Calculated properties

* CH2CHCHC* → CHCHCHC* + H* on Rh(111): optB88-vdW//rev-vdW-DF2 (remark: the same calculation in rev-vdW-DF2 missed its lab check) ETS − EIS, with the adsorbed reactant as initial state 0.73 eV
* the gas-phase dissociation SiF2(OiPr)⁻ → SiF2 + OiPr⁻: ωB97M-V//ωB97X-D3(BJ) (remark: not checked against measurements) reaction energy for dissociation at 0 K 3.18 eV
* a-In–Ga–Zn–O with cation ratio In:Ga:Zn = 2:1:2, In atom (neighbours O at 2.04, 2.08, 2.13, 2.16 and 2.18 Å; nearest metal Zn at 3.01 Å; 4.5 Å from the defect) at interstitial H (charge 0; as H on metal; nearest metals Zn at 1.7 Å, Ga at 3.0 Å, Zn at 3.4 Å, In at 3.4 Å and In at 3.5 Å): LAK on r²SCAN geometries (remark: a learned potential made the glass; the structure isn't a minimum in HSE06; the isotropic part lacks core polarization; this form is never the stable one in HSE06) isotropic hyperfine constant A_iso of ¹¹⁵In -34.0 MHz, smallest-magnitude eigenvalue of the In-115 hyperfine matrix -30.9 MHz, principal hyperfine parameter Aii of ¹¹⁵In (second largest in magnitude) -35.1 MHz, ¹¹⁵In hyperfine interaction along the principal axis of strongest coupling -36.0 MHz
* aqueous [Hg(C5H7O2)(H2O)]⁺ ion, linear, singlet, ligand bound by 1 C; ligand, in any protonation state: acetylacetonate: B3LYP-D4/C-PCM with no outer waters r(O–H) for the most positive H 0.976 Å, zero-point vibrational energy (ZPVE) 355.3 kJ/mol, CN of Hg 2
* Ge2O≡Si• center near the interface of HfO2/SiO2 with Si0.75Ge0.25(001) coherently strained to Si, 0.4 Å into the Si0.75Ge0.25 from interface 4, the lower (001) face of Si0.75Ge0.25 against SiO2, total charge 0, reaction: Si-H + H2O → Si-OH + H2: RPBE (remark: one path at one site in one model; the products have a lower arrangement; not checked against measurements) E_final − [E(isolated neutral passivated site) + E(H2O, gas)] 0.24 eV
* LuIrSi [Pnma], r²SCAN geometry, b < a < c setting: DFT-HSE06 Fermi velocity averaged over the Fermi surface 3.84 ×10⁵ m/s
* S at the Σ3 (111)[1-10] symmetric tilt grain boundary (coherent twin) in fcc Ir, substituting for Ir, 1.3 solute atoms per nm²: PBEsol + Landauer transport (remark: the same calculation in r2SCAN missed its lab check on pure metals' clean boundaries; may not be converged) ΔγGB (specific resistance change from the clean GB) 0.115 fΩ m², specific resistance 0.212 fΩ m², average probability of electron reflection 28.8 %, area-normalized Landauer conductance 1.362 ×10¹⁵ S/m²
* CuAl2 [I4/mcm], aluminum-site cobalt, rich limits from the elemental reference phases or the onset of spontaneous vacancy formation, neglecting secondary compound phases: optB86b-vdW on r²SCAN geometries (remark: not checked against measurements) solution energy of Co under Cu-rich conditions, relative to bulk Co 0.54 eV, solution energy of Co under Al-rich conditions, relative to bulk Co 0.78 eV
* clean RuAl(110) slab, C atom (bonded to 3 H and Al) of intact adsorbed AlMe2(OiPr), surface coverage 1.00 nm⁻²: PBEsol ΔSCF on r²SCAN+rVV10 geometries (remark: its lab check passed, but had no case like this; at best metastable, as a reacted form is lower) carbon 1s electron binding energy below the Fermi level after calibration against a single experimental peak 283.54 eV
* Gd-doped polar orthorhombic Hf0.5Zr0.5O2 (Pca2₁) with Gd on 6.25% of cation sites and charge-compensating vacancies on 1.56% of O sites, stress-free, single Hf15Zr15Gd2O63 special quasirandom structure, collective polarization reversal through the Pbcm intermediate with oxygen crossing the cation planes: HSE06 on r²SCAN+rVV10 geometries (remark: not checked against measurements) polarization reversal barrier 172.0 meV per formula unit
* Ca3Pd [Pnma], DFT-r2SCAN optimised structure, c0 < a0 < b0: DFT-PBEsol ρ₀λ product along a (constant mean free path approximation) 28.8 ×10⁻¹⁶ Ω m², (ρ₀λ)_b, constant mean free path 38.0 ×10⁻¹⁶ Ω m², resistivity–mean free path product for transport along c, constant-λ approximation 24.8 ×10⁻¹⁶ Ω m², product of bulk resistivity and electron mean free path ρ0λ (constant λ, conductivity averaged over directions) 29.6 ×10⁻¹⁶ Ω m²
* β-Si3N4, silicon-site niobium: DFT-r2SCAN (remark: this charge state isn't settled) nearest-neighbour Nb–N distance, charge state -2 2.02 Å, Δr(Nb) from the lattice site, q = -2 0.43 Å, nearest-neighbour Nb–N distance, charge state -4 1.81 Å, Δr(Nb) from the lattice site, q = -4 0.79 Å